cobalt(III) fluoride (space group #15) | r2SCAN+U | lead of the best altermagnetic order over the best other: 28.5 meV per magnetic atom | mean altermagnetic splitting: 0.055 eV | largest altermagnetic splitting: 0.27 eV
ordered Cs₀.₅Li₀.₅MnAs (space group #129) | r2SCAN+rVV10 | lead of the best altermagnetic order over the best other: 0.4 meV per magnetic atom | mean altermagnetic splitting: 0.070 eV | largest altermagnetic splitting: 0.23 eV
manganese silicon nitride (space group #92) | r2SCAN | lead of the best altermagnetic order over the best other: 23.3 meV per magnetic atom
manganese(II) orthosilicate (space group #122) | r2SCAN+U | lead of the best altermagnetic order over the best other: 17.2 meV per magnetic atom | mean altermagnetic splitting: 0.026 eV | largest altermagnetic splitting: 0.29 eV
MnTcO₃ (space group #161) | PBE+U | lead of the best altermagnetic order over the best other: 83.1 meV per magnetic atom | mean altermagnetic splitting: 0.038 eV | largest altermagnetic splitting: 0.20 eV
Ba₂TaMoO₆ (space group #131) | r2SCAN | lead of the best altermagnetic order over the best other: 26.3 meV per magnetic atom | mean altermagnetic splitting: 0.081 eV | largest altermagnetic splitting: 0.83 eV | spin polarisation of a current along its best direction: 98 %
MnFeO₃ (space group #5) | PBE+U | lead of the best altermagnetic order over the best other: 25.5 meV per magnetic atom | mean altermagnetic splitting: 0.067 eV | largest altermagnetic splitting: 0.33 eV
ferrous titanate (space group #9) | r2SCAN+U | lead of the best altermagnetic order over the best other: 1.6 meV per magnetic atom | mean altermagnetic splitting: 0.019 eV | largest altermagnetic splitting: 0.07 eV
lead nickelate (space group #62) | PBE+U | lead of the best altermagnetic order over the best other: 8.1 meV per magnetic atom | mean altermagnetic splitting: 0.021 eV | largest altermagnetic splitting: 0.12 eV
NiFeVO₅ (space group #15) | PBE+U | lead of the best altermagnetic order over the best other: 20.0 meV per magnetic atom | mean altermagnetic splitting: 0.053 eV | largest altermagnetic splitting: 0.29 eV
CsCuCoF₆ (space group #4) | r2SCAN+rVV10 | lead of the best altermagnetic order over the best other: 2.3 meV per magnetic atom
iron(III) oxide-hydroxide (space group #33) | r2SCAN | lead of the best altermagnetic order over the best other: 38.5 meV per magnetic atom